| formula | symmetry | theory | reflectance at 589 nm [%] | refractive index at 589 nm | extinction coefficient at 589 nm | refractive index at 193 nm | extinction coefficient at 193 nm |
|---|---|---|---|---|---|---|---|
| Ag3 Ba2 Ge4 Li1 | P-4m2 | PBEsol | 53.47 | 1.567 | 2.623 | 1.062 | 1.695 |